a-InZnO (In:Zn = 2:1), Zn atom (neighbours O at 2.05, 2.11, 2.13, 2.13 and 2.15 Å; nearest metal In at 2.92 Å; 2.95 Å from the defect) at interstitial H (charge +1; as a hydroxyl; nearest metals Zn at 2.7 Å, In at 2.7 Å, In at 2.9 Å, Zn at 3.0 Å and In at 3.2 Å) | HSE06 ΔSCF on r2SCAN geometries (remark: not checked against measurements; a learned potential made the glass; without the cell's charged background, about 0.2 eV higher per unit of positive charge) | Zn 2p XPS binding energy shift vs. the mean over Zn atoms in the defect-free film: 0.17 eV
underdense amorphous InGaZnO4 of density 5.53 g/cm³, Zn atom (neighbours O at 1.89, 1.94, 2.02 and 2.06 Å; nearest metal In at 3.06 Å), quenched, defect-free, sample ID 4 | HSE06 ΔSCF on r2SCAN geometries (remark: not checked against measurements; a learned potential made the glass) | Zn 2p XPS binding energy shift vs. the mean over Zn atoms in the defect-free film: 0.06 eV
a-GaZnO (Ga:Zn = 1:2), Zn atom (neighbours O at 1.85, 1.94 and 2.09 Å; H at 1.83 Å; nearest metal Zn at 2.69 Å; 1.83 Å from the defect) at an O vacancy holding two H (charge +2; as one H on metal and a hydroxyl; the missing O was bonded to 1 Ga and 3 Zn; nearest metals Ga at 1.9 Å, Zn at 1.9 Å, Zn at 2.1 Å, Zn at 2.8 Å and Zn at 3.3 Å) | HSE06 ΔSCF on r2SCAN geometries (remark: not checked against measurements; a learned potential made the glass; without the cell's charged background, about 0.2 eV higher per unit of positive charge) | Zn 2p XPS binding energy shift vs. the mean over Zn atoms in the defect-free film: 0.51 eV
a-InZnO (In:Zn = 1:5), Zn atom (neighbours O at 1.94, 1.94 and 1.95 Å; H at 1.64 Å; nearest metal Zn at 2.97 Å; 1.64 Å from the defect) at interstitial H (charge -1; as H on metal; nearest metals Zn at 1.6 Å, Zn at 1.7 Å, Zn at 2.4 Å, Zn at 2.6 Å and Zn at 3.1 Å) | LAK ΔSCF on r2SCAN geometries (remark: not checked against measurements; a learned potential made the glass; usually not the lowest form at this charge; without the cell's charged background, about 0.2 eV higher per unit of positive charge) | Zn 2p XPS binding energy shift vs. the mean over Zn atoms in the defect-free film: 0.03 eV
non-crystalline In–Ga–Zn oxide with [In]:[Ga]:[Zn] = 1:1:2, Zn atom (neighbours O at 1.88, 1.93 and 2.16 Å; H at 1.67 Å; nearest metal In at 3.00 Å; 1.67 Å from the defect) at interstitial H (charge -1; as H on metal; nearest metals Zn at 1.7 Å, Zn at 1.9 Å, In at 2.2 Å, Zn at 2.7 Å and Ga at 3.5 Å) | r2SCAN ΔSCF (remark: not checked against measurements; a learned potential made the glass; usually not the lowest form at this charge; without the cell's charged background, about 0.2 eV higher per unit of positive charge) | Zn 2p XPS binding energy shift vs. the mean over Zn atoms in the defect-free film: -0.01 eV
a-InZnO (In:Zn = 1:1), Zn atom (neighbours O at 1.92, 1.94, 2.06 and 2.24 Å; nearest metal Zn at 3.12 Å; 1.92 Å from the defect) at an O vacancy (charge +2; the missing O was bonded to 1 In and 3 Zn; nearest metals Zn at 1.9 Å, In at 2.1 Å, Zn at 2.2 Å, Zn at 3.1 Å and Zn at 3.2 Å) | LAK ΔSCF on r2SCAN geometries (remark: not checked against measurements; a learned potential made the glass; without the cell's charged background, about 0.2 eV higher per unit of positive charge) | Zn 2p XPS binding energy shift vs. the mean over Zn atoms in the defect-free film: 0.68 eV
a-GaZnO (Ga:Zn = 1:1), Zn atom (neighbours O at 1.99, 2.05, 2.06 and 2.21 Å; H at 1.72 Å; nearest metal Zn at 2.91 Å; 1.72 Å from the defect) at interstitial H (charge -1; as H on metal; nearest metals Zn at 1.7 Å, Zn at 1.8 Å, Ga at 2.5 Å, Zn at 3.1 Å and Ga at 3.3 Å) | LAK ΔSCF on r2SCAN geometries (remark: not checked against measurements; a learned potential made the glass; usually not the lowest form at this charge; without the cell's charged background, about 0.2 eV higher per unit of positive charge) | Zn 2p XPS binding energy shift vs. the mean over Zn atoms in the defect-free film: -0.51 eV
non-crystalline In–Ga–Zn oxide with [In]:[Ga]:[Zn] = 2:1:1, Zn atom (neighbours O at 1.91, 2.02, 2.02 and 2.08 Å; nearest metal In at 3.10 Å; 2.41 Å from the defect) at interstitial H (charge +1; as a hydroxyl; nearest metals Zn at 2.4 Å, In at 2.6 Å, Zn at 2.6 Å, Ga at 2.7 Å and In at 2.8 Å) | r2SCAN ΔSCF (remark: not checked against measurements; a learned potential made the glass; includes a lasting rearrangement of the glass; without the cell's charged background, about 0.2 eV higher per unit of positive charge) | Zn 2p XPS binding energy shift vs. the mean over Zn atoms in the defect-free film: 0.32 eV
non-crystalline In–Ga–Zn oxide with [In]:[Ga]:[Zn] = 3:1:2, Zn atom (neighbours O at 1.93, 1.98 and 2.01 Å; H at 1.68 Å; nearest metal In at 2.98 Å; 1.68 Å from the defect) at interstitial H (charge -1; as H on metal; nearest metals Zn at 1.7 Å, In at 1.9 Å, Ga at 2.4 Å, Zn at 3.2 Å and In at 3.3 Å) | r2SCAN ΔSCF (remark: not checked against measurements; a learned potential made the glass; usually not the lowest form at this charge; without the cell's charged background, about 0.2 eV higher per unit of positive charge) | Zn 2p XPS binding energy shift vs. the mean over Zn atoms in the defect-free film: -0.04 eV
Al2O3 on In3GaZn2O8 (both amorphous), Zn atom (bonded to 4 O at 1.92 to 2.09 Å; 2.3 Å from the defect's centre; 1.9 Å into the amorphous In3GaZn2O8 from the interface) at an O vacancy with added 2 H (charge +3; spin moment 1 μB; 1.9 Å into the amorphous In3GaZn2O8 from the interface) in a stack | HSE06 ΔSCF (remark: atoms' shifts narrowly missed their lab check; one small model of the interface; the mean of any spin-split line; includes a wider rearrangement of the stack; the passivant doesn't stay bonded at the defect) | Zn 2p binding energy shift with respect to the same atom without the defect: 1.00 eV
non-crystalline In–Ga–Zn oxide with [In]:[Ga]:[Zn] = 2:1:2, Zn atom (neighbours O at 1.97, 1.99 and 2.05 Å; H at 1.63 Å; nearest metal Zn at 2.85 Å; 1.63 Å from the defect) at an O vacancy holding two H (charge 0; as two H on metals; the missing O was bonded to 1 In, 1 Ga and 2 Zn; nearest metals Zn at 2.0 Å, Zn at 2.0 Å, Ga at 2.5 Å, In at 2.8 Å and Zn at 3.1 Å) | r2SCAN ΔSCF (remark: not checked against measurements; a learned potential made the glass; includes a lasting rearrangement of the glass) | Zn 2p XPS binding energy shift vs. the mean over Zn atoms in the defect-free film: 0.67 eV
non-crystalline In–Ga–Zn oxide with [In]:[Ga]:[Zn] = 5:1:6, Zn atom (neighbours O at 1.90, 1.90, 2.04 and 2.22 Å; nearest metal Zn at 2.88 Å; 2.04 Å from the defect) at an O vacancy (charge +2; the missing O was bonded to 1 In and 3 Zn; nearest metals Zn at 2.0 Å, In at 2.3 Å, Zn at 2.4 Å, Zn at 2.5 Å and In at 3.6 Å) | LAK ΔSCF on r2SCAN geometries (remark: not checked against measurements; a learned potential made the glass; without the cell's charged background, about 0.2 eV higher per unit of positive charge) | Zn 2p XPS binding energy shift vs. the mean over Zn atoms in the defect-free film: 0.69 eV
HfO2 on InGa3Zn2O8 (both amorphous), Zn atom (bonded to 4 O at 1.93 to 2.07 Å; 6.7 Å into the amorphous InGa3Zn2O8 from the interface) in a stack | PBEsol ΔSCF on HSE06 geometries (remark: atoms' shifts narrowly missed their lab check; one small model of the interface) | Zn 2p BE shift (reference: mean peak position inside the amorphous InGa3Zn2O8 film): 0.02 eV | initial-state Zn 2p core-level shift with respect to the average line position inside the a-InGa3Zn2O8: -0.04 eV | final-state contribution to the Zn 2p core-level shift relative to the mean line inside the amorphous InGa3Zn2O8: 0.06 eV
non-crystalline In–Ga–Zn oxide with [In]:[Ga]:[Zn] = 4:1:1, Zn atom (with a share of the trapped electrons; neighbours O at 1.93, 1.94 and 2.15 Å; nearest metal In at 2.64 Å; 1.76 Å from the defect) at an O vacancy holding one H (charge -1; as H on metal; the missing O was bonded to 2 In, 1 Ga and 1 Zn; nearest metals Zn at 1.8 Å, In at 1.8 Å, Zn at 2.5 Å, In at 2.7 Å and In at 3.5 Å) | r2SCAN ΔSCF (remark: not checked against measurements; a learned potential made the glass; it may ionize in a larger cell; metals trap two of the electrons, and in HSE06 such forms are almost never as stable as charge +1; without the cell's charged background, about 0.2 eV higher per unit of positive charge) | Zn 2p XPS binding energy shift vs. the mean over Zn atoms in the defect-free film: -0.20 eV
wurtzite zinc(II) oxide in No. 186, defect pair of a vacant O site and a vacant Zn site, charge 0, atom: Zn with 4 O at 1.89 to 2.02 Å, 3.1 Å from the defect | PBEsol ΔSCF on r2SCAN geometries (remark: such values missed their lab check, which had only other elements) | ΔBE(Zn 2p) vs. defect-free bulk: -0.42 eV
non-crystalline In–Ga–Zn oxide with [In]:[Ga]:[Zn] = 4:2:3, nearest metal to an H on metal at interstitial H (charge -1) | HSE06 ΔSCF on r2SCAN geometries (remark: not checked against measurements; a learned potential made the glass; without the cell's charged background, about 0.2 eV higher per unit of positive charge; some sites include a lasting rearrangement of the glass; most sites probably have a lower form) | lowest Zn 2p binding energy shift among 7 Zn sites with respect to the Zn average in the defect-free film: -0.41 eV | Zn 2p core-level shift (CLS) from the mean Zn 2p BE of the defect-free film, maximum across the 7 sites that are Zn: 0.18 eV | mean Zn 2p binding-energy shift of the 4 sites coordinated by 3 O and 1 H, referenced to the mean for Zn in the defect-free film: 0.06 eV | mean Zn 2p binding-energy shift of the 3 sites coordinated by 4 O and 1 H, referenced to the mean for Zn in the defect-free film: -0.24 eV
non-crystalline In–Ga–Zn oxide with [In]:[Ga]:[Zn] = 2:2:1, Zn atom (with a share of the trapped electrons; neighbours O at 1.92, 1.96 and 2.33 Å; nearest metal In at 2.61 Å; 2.41 Å from the defect) at interstitial H (charge -1; as a hydroxyl; nearest metals Zn at 2.4 Å, In at 2.7 Å, In at 2.8 Å, Ga at 2.9 Å and In at 3.1 Å) | r2SCAN ΔSCF (remark: not checked against measurements; a learned potential made the glass; metals trap two of the electrons, and in HSE06 such forms are almost never as stable as charge +1; without the cell's charged background, about 0.2 eV higher per unit of positive charge) | Zn 2p XPS binding energy shift vs. the mean over Zn atoms in the defect-free film: -0.28 eV
HfO2 on InGaZnO4 (both amorphous), Zn atom (bonded to 5 O at 1.96 to 2.17 Å; 4.5 Å into the amorphous InGaZnO4 from the interface) in a stack | r2SCAN ΔSCF on HSE06 geometries (remark: atoms' shifts narrowly missed their lab check; one small model of the interface) | Zn 2p BE shift (reference: mean peak position inside the amorphous InGaZnO4 film): -0.48 eV
a-InZnO (In:Zn = 1:3), nearest metal to an H on metal at an O vacancy holding one H (charge +1) | LAK ΔSCF on r2SCAN geometries (remark: not checked against measurements; a learned potential made the glass; without the cell's charged background, about 0.2 eV higher per unit of positive charge; some sites aren't minima in HSE06; some sites include a lasting rearrangement of the glass) | ΔEB(Zn 2p) relative to the Zn average in the defect-free film (mean of 12 sites where the atom is Zn): 0.35 eV | lowest Zn 2p binding energy shift among 12 Zn sites with respect to the Zn average in the defect-free film: 0.02 eV | Zn 2p core-level shift (CLS) from the mean Zn 2p BE of the defect-free film, maximum across the 12 sites that are Zn: 1.06 eV
Al2O3 on InGaZn4O7 (both amorphous), Zn atom (bonded to 3 O at 1.86 to 1.92 Å; 1.8 Å from the defect's centre; at the interface) at an O vacancy with added 2 H (charge +4; 0.3 Å into the amorphous InGaZn4O7 from the interface) in a stack | r2SCAN ΔSCF on HSE06 geometries (remark: atoms' shifts narrowly missed their lab check; one small model of the interface; includes a wider rearrangement of the stack; atoms move off their sites; the passivant doesn't stay bonded at the defect) | Zn 2p core-electron binding energy shift (ΔCEBE), zeroed at the interior average of the amorphous InGaZn4O7 film without the defect: 1.82 eV
non-crystalline In–Ga–Zn oxide with [In]:[Ga]:[Zn] = 3:1:1, Zn atom (neighbours O at 1.93, 2.08, 2.12 and 2.12 Å; H at 1.78 Å; nearest metal In at 3.08 Å; 1.78 Å from the defect) at an O vacancy holding two H (charge 0; as two H on metals; the missing O was bonded to 2 In and 2 Zn; nearest metals Zn at 1.9 Å, In at 2.2 Å, Zn at 2.5 Å, In at 2.5 Å and Zn at 3.0 Å) | HSE06 ΔSCF on r2SCAN geometries (remark: not checked against measurements; a learned potential made the glass) | Zn 2p XPS binding energy shift vs. the mean over Zn atoms in the defect-free film: 0.51 eV
amorphous In-Ga-Zn oxide (In:Ga:Zn = 1:3:2), Zn atom (neighbours O at 1.85, 1.90 and 1.93 Å; nearest metal Ga at 3.11 Å; 2.38 Å from the defect) at interstitial H (charge +1; as a hydroxyl; nearest metals Zn at 2.4 Å, Ga at 2.4 Å, In at 2.7 Å, Zn at 3.1 Å and In at 3.1 Å) | r2SCAN ΔSCF (remark: not checked against measurements; a learned potential made the glass; without the cell's charged background, about 0.2 eV higher per unit of positive charge) | Zn 2p XPS binding energy shift vs. the mean over Zn atoms in the defect-free film: 0.88 eV
a-GaZnO (Ga:Zn = 1:5), Zn atom (neighbours O at 1.88, 1.96 and 2.02 Å; H at 1.66 Å; nearest metal Zn at 2.84 Å; 1.66 Å from the defect) at an O vacancy holding one H (charge -1; as H on metal; the missing O was bonded to 1 Ga and 3 Zn; nearest metals Zn at 1.4 Å, Zn at 1.9 Å, Zn at 2.0 Å, Ga at 2.3 Å and Zn at 3.3 Å) | HSE06 ΔSCF on r2SCAN geometries (remark: not checked against measurements; a learned potential made the glass; it may ionize in a larger cell; metals trap two of the electrons, and in HSE06 such forms are almost never as stable as charge +1; without the cell's charged background, about 0.2 eV higher per unit of positive charge) | Zn 2p XPS binding energy shift vs. the mean over Zn atoms in the defect-free film: -0.10 eV
monoclinic gallia, defect pair of a substitutional Zn impurity at the Ga site and H in an interstitial position, charge 0, on the Ga site with 4 O at 1.84 to 1.87 Å, atom: Zn with 4 O at 1.87 to 2.05 Å, part of the defect | r2SCAN ΔSCF (remark: such values missed their lab check, which had only other elements) | Zn 2p core-level binding energy shift relative to substitutional Zn on the Ga site in charge state -1: 0.80 eV | Zn 2p initial-state CLS vs. Zn_Ga (q = -1): 1.11 eV | Zn 2p XPS shift due to final-state effects (referenced to zinc substituting for gallium in the -1 charge state): -0.31 eV
amorphous In-Ga-Zn oxide (In:Ga:Zn = 1:3:6), Zn atom (neighbours O at 1.88, 1.89 and 1.92 Å; nearest metal Ga at 3.00 Å; 2.76 Å from the defect) at an O vacancy (charge +2; the missing O was bonded to 1 In and 3 Zn; nearest metals Zn at 2.2 Å, In at 2.4 Å, Zn at 2.8 Å, Ga at 3.0 Å and Zn at 3.0 Å) | HSE06 ΔSCF on r2SCAN geometries (remark: not checked against measurements; a learned potential made the glass; without the cell's charged background, about 0.2 eV higher per unit of positive charge) | Zn 2p XPS binding energy shift vs. the mean over Zn atoms in the defect-free film: 0.64 eV
amorphous In-Ga-Zn oxide (In:Ga:Zn = 2:1:3), Zn atom (neighbours O at 1.89, 1.96 and 1.97 Å; H at 1.74 Å; nearest metal Zn at 2.96 Å; 1.74 Å from the defect) at an O vacancy holding one H (charge +1; as H on metal; the missing O was bonded to 2 In and 2 Zn; nearest metals In at 1.9 Å, Zn at 1.9 Å, In at 2.4 Å, Zn at 2.4 Å and Zn at 3.7 Å) | r2SCAN ΔSCF (remark: not checked against measurements; a learned potential made the glass; without the cell's charged background, about 0.2 eV higher per unit of positive charge) | Zn 2p XPS binding energy shift vs. the mean over Zn atoms in the defect-free film: 0.41 eV